First-principles data

Calculations on orthorhombic ordered Rb₁.₅K₀.₅PdTeO₅ [Pmmn] with r2SCAN meta-GGA yield a V/N of 15 Å³/atom.
Calculations on orthorhombic ordered HfGe₀.₅Si₁.₅ [Amm2] with r2SCAN meta-GGA yield a bulk elastic modulus of 132 GPa.
Calculations on triclinic InSb₃O₆ [P-1] with HSE06 hybrid DFT yield a V/N of 20 Å³/atom.
Calculations on triclinic Ba₇Cu₈PdSi₁₆O₄₈ [P1] with HSE06 hybrid DFT yield a V/N of 14 Å³/atom.
Calculations on monoclinic Li₂Ag₈Pb₅Mg₅S₂₀ [C2] with r²SCAN+rVV10 yield a V/N of 24 Å³/atom.
With DD-RSH-CAM with spin-orbit coupling, we obtain for chalcopyrite AgAlTe₂ a calculated minimum direct energy gap less the fundamental gap with the dielectric-dependent range-separated hybrid DD-RSH-CAM of 0.00 eV.
With derived from HSE06, and from the study of a defect (r²SCAN, against HSE06's band edges, with one trapped carrier's self-interaction removed), we obtain for B_{C} in rhombohedral KSc(CO₃)₂ [R-3] a distance from the dopant's acceptor transition level to the nearer of the VBM and CBM of 2.11 eV.
With DFT (PBEsol), we obtain for hexagonal Mn₂InN [P6₃/mmc] a shear modulus of 86 GPa and an E of 220 GPa.
Calculations on the (110) orthorhombic Ni₅Ga₂Al surface [Cmmm] (no spin) with r2SCAN meta-GGA yield a surface energy σ of 2.1 J/m^2.
With optB88-vdW, we obtain for hexagonal TaS₂ [P-6c2] an energy barrier for interlayer sliding of 0.18 meV Å⁻² and an interlayer sliding barrier (at the harder gap if there are two) of 0.18 meV Å⁻².
With r²SCAN+rVV10, we obtain for rhombohedral PdAlTe₂ [R-3m] a layer exfoliation energy of 20.1 meV Å⁻².
Calculations on ε-LiVO(PO₄) with r²SCAN+U yield an OH adsorption free energy of 0.85 eV, an oxygen evolution overpotential η of 1.53 V and a Gibbs free energy change for converting adsorbed OH to adsorbed O of 1.24 eV.
Calculations on hexagonal Ni₃GaSb [P-6m2] with r²SCAN+rVV10 yield a ρ_calc of 8.91 g/cm3, a ΔE vs. competing phases of -7 meV atom⁻¹, an E_coh of 4.43 eV/atom and an electronic density of states at the Fermi level N(EF) of 0.45 per eV per atom. In the lab, Ni3GaSb (ε, hexagonal, P63/mmc) shows a density of 8.56 g/cm³ (calculated from lattice parameters, X-ray density).
With r2SCAN meta-GGA, we obtain for Rh2O3(II)-type Ga₂O₃ a calculated band gap of 3.2 eV. When Ga2O3 (C2/m) is measured, the band gap is 4.7 eV (approximate value).
Calculations on the (01-13) trigonal Ti₂C surface [P-3m1] with r2SCAN meta-GGA yield a surface energy σ of 2.1 J/m^2.
With HSE06 hybrid DFT, we obtain for tetragonal LiGa₂PN₄ [I-4] a heat of formation of -0.7 eV/atom.
With r2SCAN meta-GGA, we obtain for Mo20FeSi42 [Immm] a largest atom-resolved magnetic moment of 1.94 Bohr magnetons.
Calculations on Zn4PtO6 [Immm] with the study of doping limits (r²SCAN, against HSE06's band edges) yield a p-type doping limit above the VBM of 1.28 eV, an n-type pinning energy below the CBM of 1.47 eV and a doping limit (lesser of n-type and p-type) of 1.28 eV.
With r²SCAN+U+rVV10, we obtain for hexagonal AgCoO₂ [P6₃/mmc] a bulk elastic modulus of 195 GPa.
Calculations on hexagonal KTi₃Sb₄Te [P6/mmm] with r²SCAN+rVV10 yield a V/N of 28 Å³/atom.
Calculations on the (101) tetragonal KNaAgSbS₄ surface [I-4] with r²SCAN+rVV10 yield a surface energy σ of 0.3 J/m^2.
With r2SCAN meta-GGA, we obtain for cubic HfN₂ [Pa-3] a heat of formation of -1.0 eV/atom.
With r²SCANh, we obtain for Mg5Zn21Ga2Se28 [Cm] a heat of formation of -0.9 eV/atom.
With r²SCAN+U+rVV10, we obtain for NaGdTi16Ge14O48 [R3] a bulk elastic modulus of 57 GPa.